{"formula": "stillwellite-type barium borophosphate", "case": "potassium on the barium site", "xc": "r2SCAN with HSE06 band edges", "remark": "further charges may be stable", "(1-/0) thermodynamic transition level above the valence band edge [eV]": 1.42, "(1-/0) thermodynamic transition level below the conduction band edge [eV]": 6.11}
{"formula": "Sr6TiO8", "sg": "Fm-3m", "case": "niobium on the titanium site", "xc": "DFT-HSE06", "remark": "further charges may be stable", "(0/1+) thermodynamic transition level above the valence band edge [eV]": 4.09, "(0/1+) thermodynamic transition level below the conduction band edge [eV]": 0.66}
{"formula": "zinc-blende aluminum arsenide", "case": "tellurium-hydrogen pair (Te_{As}–H_{i})", "xc": "DFT-HSE06", "remark": "Te_As–H_i(+2) is lower with its parts further apart", "net magnetic moment of the defect with charge +2 [μ_B]": 0}
{"formula": "Hf2Al", "sg": "I4/mcm", "case": "(101) slab, Hf-terminated, with Al beneath", "xc": "DFT-r2SCAN", "outward relaxation of surface Hf atoms relative to the slab center [angstrom]": -0.22}
{"formula": "orthorhombic perovskite lead zirconate", "sg": "Pbam", "case": "(001) slab, terminated by 2 O, with 2 Zr beneath, from the bulk band edges", "xc": "DFT-HSE06", "electron affinity χ [eV]": 1.8}
{"formula": "zirconium nitride fluoride", "sg": "P21/c", "case": "(100) slab, F-terminated, with Zr beneath", "xc": "DFT-r2SCAN", "offset of occupied surface levels above the VB edge [eV]": 0.18, "isotropic surface stress f (tensile positive) [N/m]": 1.1}
{"formula": "Bi3In4S10", "sg": "P-1", "case": "sulfur vacancy, 2i site, fractional coordinates 0.37, 0.52, 0.9, growth regime where this defect forms most readily", "xc": "r2SCAN with HSE06 band edges", "remark": "further charges may be stable", "E_form at the VBM (q = -2) [eV]": 2.92}
{"formula": "cubic yttrium oxide", "case": "germanium-zirconium pair (Ge_{Y}–Zr_{Y})", "xc": "DFT-r2SCAN", "metastable (1+/2+) thermodynamic transition level above the valence band edge [eV]": 2.96, "metastable (0/1+) thermodynamic transition level above the valence band edge [eV]": 2.18}
{"formula": "HfNbC2", "sg": "R-3m", "case": "(10-11) slab, terminated by half a layer of Nb, with C beneath", "xc": "DFT-r2SCAN", "vacuum work function [eV]": 2.7}
{"formula": "LaGaOS2", "sg": "Pbcm", "case": "(111) slab, GaS2-terminated, with O beneath, from the bulk band edges", "xc": "DFT-HSE06", "electron affinity χ [eV]": 3.3}
{"formula": "wurtz-stannite Cu2HgSiS4", "case": "(110) slab, HgS-terminated, with CuS beneath", "xc": "DFT-r2SCAN", "isotropic surface stress f (tensile positive) [N/m]": -0.4}
{"formula": "yttrium molybdate", "sg": "Pba2", "case": "magnesium on the yttrium site, 4c position, (x, y, z) = (0.19, 0.5, 0.47)", "xc": "DFT-HSE06", "(1-/1+) thermodynamic transition level above the valence band edge [eV]": 1.32, "(1-/1+) thermodynamic transition level below the conduction band edge [eV]": 3.71}